First-principles data

Calculations on F6 Pd1 Rb3 (P21/c, monoclinic) with r2SCAN yield an effective electron mass in the a direction of 4.2 m0 and an electron effective mass along the b axis of 4.2 m0.

With r2SCAN, we obtain for Na2Mg2O3 (P21/c) an electron effective mass me* at 13° from c of 0.38 m0 and a conduction-band effective mass normal to that direction of 0.40 m0.

Calculations on Sb3 Sc1 Sr3 (P21/c, monoclinic) with r2SCAN+rVV10 yield an effective electron mass at 7° to the [101] direction of 3.6 m0, an electron effective mass at 23° from the a axis of 4.6 m0 and an electron effective mass along the b axis of 7.6 m0.

Calculations on K2MoOCl5 (I4mm) with r2SCAN+U+rVV10 yield an electron effective mass in the ab plane of 5.2 m0 and an electron effective mass along the c axis of 3.0 m0.

With r2SCAN+U, we obtain for Ba1 Cr1 O7 P2 (P-1, triclinic) an electron effective mass at 3° from the a axis of 15 m0.

Calculations on Tl6CdF8 (R-3) with r2SCAN yield an electron effective mass in the ab plane of 0.93 m0 and an electron effective mass along the c axis of 1.7 m0.

With r2SCAN+U, we obtain for Mg1 O18 Sr6 W4 (P1, triclinic) an electron effective mass me* at 16° from c of 11 m0 and a me* (21° from a*) of 20 m0.

With r2SCAN+rVV10, we obtain for Ac1 Ce1 K2 Te4 (P2/m, monoclinic) an electron effective mass along the b axis of 13 m0.